Computed values

r2SCAN gives Sc8Ge3Te4S [R-3m] a plasma frequency of 3.08 eV, a rms Fermi velocity of 4.97 ×10⁵ m/s, a resistivity times mean free path of 26.8 ×10⁻¹⁶ Ω m², a lowest plasma frequency of 2.58 eV, a highest plasma frequency of 3.30 eV and a resistivity times mean free path along best axis of 24.0 ×10⁻¹⁶ Ω m². r2SCAN predicts that La2RuAuC [P4/mmm] has a plasma frequency of 4.68 eV, a rms Fermi velocity of 6.32 ×10⁵ m/s, a resistivity times mean free path of 14.6 ×10⁻¹⁶ Ω m², a lowest plasma frequency of 3.97 eV, a highest plasma frequency of 5.83 eV and a resistivity times mean free path along best axis of 9.89 ×10⁻¹⁶ Ω m². r²SCAN+rVV10 predicts that Sr5LaSe6 [C2/m] has a plasma frequency of 2.53 eV, a rms Fermi velocity of 5.62 ×10⁵ m/s, a resistivity times mean free path of 43.8 ×10⁻¹⁶ Ω m², a lowest plasma frequency of 2.43 eV, a highest plasma frequency of 2.68 eV and a resistivity times mean free path along best axis of 39.4 ×10⁻¹⁶ Ω m². r2SCAN gives Y2CrPt4Ge3 [P-4m2] a plasma frequency of 2.99 eV, a rms Fermi velocity of 3.19 ×10⁵ m/s, a resistivity times mean free path of 18.7 ×10⁻¹⁶ Ω m², a lowest plasma frequency of 1.81 eV, a highest plasma frequency of 3.43 eV and a resistivity times mean free path along best axis of 14.3 ×10⁻¹⁶ Ω m². r2SCAN gives La2Pd4CuSi3 [P-4m2] a plasma frequency of 4.26 eV, a rms Fermi velocity of 4.98 ×10⁵ m/s, a resistivity times mean free path of 14.7 ×10⁻¹⁶ Ω m², a lowest plasma frequency of 3.22 eV, a highest plasma frequency of 4.70 eV and a resistivity times mean free path along best axis of 12.1 ×10⁻¹⁶ Ω m². r2SCAN predicts that NiRu2PtAl4 [R-3m] has a plasma frequency of 4.40 eV, a rms Fermi velocity of 4.94 ×10⁵ m/s, a resistivity times mean free path of 16.3 ×10⁻¹⁶ Ω m², a lowest plasma frequency of 4.03 eV, a highest plasma frequency of 4.58 eV and a resistivity times mean free path along best axis of 15.5 ×10⁻¹⁶ Ω m². r2SCAN predicts that Ta2Nb2C3 [C2/m] has a plasma frequency of 4.37 eV, a rms Fermi velocity of 4.87 ×10⁵ m/s, a resistivity times mean free path of 13.3 ×10⁻¹⁶ Ω m², a lowest plasma frequency of 3.91 eV, a highest plasma frequency of 4.75 eV and a resistivity times mean free path along best axis of 11.8 ×10⁻¹⁶ Ω m². r2SCAN gives Sr2Ca3Pd2 [C2/m] a plasma frequency of 2.36 eV, a rms Fermi velocity of 4.01 ×10⁵ m/s, a resistivity times mean free path of 38.0 ×10⁻¹⁶ Ω m², a lowest plasma frequency of 2.15 eV, a highest plasma frequency of 2.57 eV and a resistivity times mean free path along best axis of 34.3 ×10⁻¹⁶ Ω m². r2SCAN gives LaSbO [I4/mmm] a plasma frequency of 5.09 eV, a rms Fermi velocity of 11.2 ×10⁵ m/s, a resistivity times mean free path of 24.9 ×10⁻¹⁶ Ω m², a lowest plasma frequency of 0.83 eV, a highest plasma frequency of 6.21 eV and a resistivity times mean free path along best axis of 17.1 ×10⁻¹⁶ Ω m². r2SCAN predicts that La2HfPt3Ge4 [P-4m2] has a plasma frequency of 3.13 eV, a rms Fermi velocity of 4.34 ×10⁵ m/s, a resistivity times mean free path of 25.8 ×10⁻¹⁶ Ω m², a lowest plasma frequency of 1.08 eV, a highest plasma frequency of 3.76 eV and a resistivity times mean free path along best axis of 18.6 ×10⁻¹⁶ Ω m². r2SCAN gives Ta6Mo5Sb [Immm] a plasma frequency of 3.12 eV, a rms Fermi velocity of 3.67 ×10⁵ m/s, a resistivity times mean free path of 20.6 ×10⁻¹⁶ Ω m², a lowest plasma frequency of 2.93 eV, a highest plasma frequency of 3.30 eV and a resistivity times mean free path along best axis of 17.9 ×10⁻¹⁶ Ω m². r2SCAN predicts that Au8In2Ga [Immm] has a plasma frequency of 6.69 eV, a rms Fermi velocity of 10.8 ×10⁵ m/s, a resistivity times mean free path of 12.5 ×10⁻¹⁶ Ω m², a lowest plasma frequency of 5.69 eV, a highest plasma frequency of 7.43 eV and a resistivity times mean free path along best axis of 10.2 ×10⁻¹⁶ Ω m². r2SCAN gives Mg4ZnGa3 [P4/mmm] a plasma frequency of 8.69 eV, a rms Fermi velocity of 13.9 ×10⁵ m/s, a resistivity times mean free path of 9.53 ×10⁻¹⁶ Ω m², a lowest plasma frequency of 8.56 eV, a highest plasma frequency of 8.92 eV and a resistivity times mean free path along best axis of 9.28 ×10⁻¹⁶ Ω m². r2SCAN gives Cu3SbS2 [C2/m] a plasma frequency of 3.23 eV, a rms Fermi velocity of 3.83 ×10⁵ m/s, a resistivity times mean free path of 19.3 ×10⁻¹⁶ Ω m², a lowest plasma frequency of 2.02 eV, a highest plasma frequency of 3.99 eV and a resistivity times mean free path along best axis of 13.4 ×10⁻¹⁶ Ω m². r2SCAN gives La5Zn2Sn5 [C2/m] a plasma frequency of 1.85 eV, a rms Fermi velocity of 2.75 ×10⁵ m/s, a resistivity times mean free path of 42.1 ×10⁻¹⁶ Ω m², a lowest plasma frequency of 1.73 eV, a highest plasma frequency of 1.93 eV and a resistivity times mean free path along best axis of 39.6 ×10⁻¹⁶ Ω m². r2SCAN predicts that Zr2VPd4As4 [Pm] has a plasma frequency of 1.23 eV, a rms Fermi velocity of 1.64 ×10⁵ m/s, a resistivity times mean free path of 64.0 ×10⁻¹⁶ Ω m², a lowest plasma frequency of 0.85 eV, a highest plasma frequency of 1.71 eV and a resistivity times mean free path along best axis of 36.9 ×10⁻¹⁶ Ω m². r2SCAN predicts that ZrCo3B2 [R-3m] has a plasma frequency of 3.16 eV, a rms Fermi velocity of 3.27 ×10⁵ m/s, a resistivity times mean free path of 17.5 ×10⁻¹⁶ Ω m², a lowest plasma frequency of 2.31 eV, a highest plasma frequency of 4.40 eV and a resistivity times mean free path along best axis of 9.37 ×10⁻¹⁶ Ω m². r²SCAN+rVV10 gives MnSiTe3 [R-3] a plasma frequency of 1.70 eV, a rms Fermi velocity of 2.94 ×10⁵ m/s, a resistivity times mean free path of 54.9 ×10⁻¹⁶ Ω m², a lowest plasma frequency of 1.64 eV, a highest plasma frequency of 1.72 eV and a resistivity times mean free path along best axis of 54.4 ×10⁻¹⁶ Ω m². r2SCAN gives AgAuBi [P4/nmm] a plasma frequency of 6.68 eV, a rms Fermi velocity of 9.79 ×10⁵ m/s, a resistivity times mean free path of 11.2 ×10⁻¹⁶ Ω m², a lowest plasma frequency of 6.09 eV, a highest plasma frequency of 6.96 eV and a resistivity times mean free path along best axis of 10.4 ×10⁻¹⁶ Ω m². r2SCAN predicts that TiWP2 [Imm2] has a plasma frequency of 1.48 eV, a rms Fermi velocity of 4.19 ×10⁵ m/s, a resistivity times mean free path of 104 ×10⁻¹⁶ Ω m², a lowest plasma frequency of 0.88 eV, a highest plasma frequency of 1.94 eV and a resistivity times mean free path along best axis of 65.6 ×10⁻¹⁶ Ω m². r2SCAN gives La2Ga3 [Cmce] a plasma frequency of 3.23 eV, a rms Fermi velocity of 4.17 ×10⁵ m/s, a resistivity times mean free path of 21.0 ×10⁻¹⁶ Ω m², a lowest plasma frequency of 1.82 eV, a highest plasma frequency of 4.26 eV and a resistivity times mean free path along best axis of 13.3 ×10⁻¹⁶ Ω m². r2SCAN predicts that Y2ZrIr4Ga3 [P-4m2] has a plasma frequency of 3.11 eV, a rms Fermi velocity of 4.00 ×10⁵ m/s, a resistivity times mean free path of 21.0 ×10⁻¹⁶ Ω m², a lowest plasma frequency of 2.02 eV, a highest plasma frequency of 3.53 eV and a resistivity times mean free path along best axis of 16.2 ×10⁻¹⁶ Ω m². r2SCAN gives Ir4GaAl3 [P4/mmm] a plasma frequency of 4.30 eV, a rms Fermi velocity of 6.89 ×10⁵ m/s, a resistivity times mean free path of 23.1 ×10⁻¹⁶ Ω m², a lowest plasma frequency of 4.21 eV, a highest plasma frequency of 4.35 eV and a resistivity times mean free path along best axis of 22.6 ×10⁻¹⁶ Ω m². r2SCAN gives Ca6ZnAl [I4/mmm] a plasma frequency of 3.39 eV, a rms Fermi velocity of 4.63 ×10⁵ m/s, a resistivity times mean free path of 21.5 ×10⁻¹⁶ Ω m², a lowest plasma frequency of 2.89 eV, a highest plasma frequency of 4.20 eV and a resistivity times mean free path along best axis of 14.8 ×10⁻¹⁶ Ω m². r2SCAN gives Ta6Nb3Pt [P21/m] a plasma frequency of 3.48 eV, a rms Fermi velocity of 2.99 ×10⁵ m/s, a resistivity times mean free path of 13.5 ×10⁻¹⁶ Ω m², a lowest plasma frequency of 3.04 eV, a highest plasma frequency of 3.99 eV and a resistivity times mean free path along best axis of 11.1 ×10⁻¹⁶ Ω m². r2SCAN predicts that Mg15Zr [P-6m2] has a plasma frequency of 3.84 eV, a rms Fermi velocity of 5.42 ×10⁵ m/s, a resistivity times mean free path of 20.5 ×10⁻¹⁶ Ω m², a lowest plasma frequency of 3.22 eV, a highest plasma frequency of 4.12 eV and a resistivity times mean free path along best axis of 18.2 ×10⁻¹⁶ Ω m². r2SCAN gives Pd6PtGe2 [R-3m] a plasma frequency of 3.68 eV, a rms Fermi velocity of 4.45 ×10⁵ m/s, a resistivity times mean free path of 17.7 ×10⁻¹⁶ Ω m², a lowest plasma frequency of 2.76 eV, a highest plasma frequency of 4.06 eV and a resistivity times mean free path along best axis of 15.1 ×10⁻¹⁶ Ω m². r2SCAN predicts that ZrRhAl [Pnma] has a plasma frequency of 3.41 eV, a rms Fermi velocity of 3.87 ×10⁵ m/s, a resistivity times mean free path of 17.5 ×10⁻¹⁶ Ω m², a lowest plasma frequency of 2.65 eV, a highest plasma frequency of 3.83 eV and a resistivity times mean free path along best axis of 14.2 ×10⁻¹⁶ Ω m². r2SCAN predicts that Sr2Cu3Zn [Fmmm] has a plasma frequency of 4.89 eV, a rms Fermi velocity of 6.38 ×10⁵ m/s, a resistivity times mean free path of 14.4 ×10⁻¹⁶ Ω m², a lowest plasma frequency of 3.93 eV, a highest plasma frequency of 5.51 eV and a resistivity times mean free path along best axis of 11.6 ×10⁻¹⁶ Ω m². r2SCAN gives Mg2MoCo5B2 [P4/mbm] a plasma frequency of 2.06 eV, a rms Fermi velocity of 2.26 ×10⁵ m/s, a resistivity times mean free path of 28.6 ×10⁻¹⁶ Ω m², a lowest plasma frequency of 1.30 eV, a highest plasma frequency of 3.05 eV and a resistivity times mean free path along best axis of 13.8 ×10⁻¹⁶ Ω m². r²SCAN+U+rVV10 gives BiCrO4 [P2/c] a plasma frequency of 0.61 eV, a rms Fermi velocity of 1.80 ×10⁵ m/s, a resistivity times mean free path of 257 ×10⁻¹⁶ Ω m², a lowest plasma frequency of 0.08 eV, a highest plasma frequency of 1.00 eV and a resistivity times mean free path along best axis of 103 ×10⁻¹⁶ Ω m². r2SCAN predicts that Ti3Ta3B4 [Amm2] has a plasma frequency of 4.21 eV, a rms Fermi velocity of 3.21 ×10⁵ m/s, a resistivity times mean free path of 9.58 ×10⁻¹⁶ Ω m², a lowest plasma frequency of 3.95 eV, a highest plasma frequency of 4.64 eV and a resistivity times mean free path along best axis of 7.47 ×10⁻¹⁶ Ω m².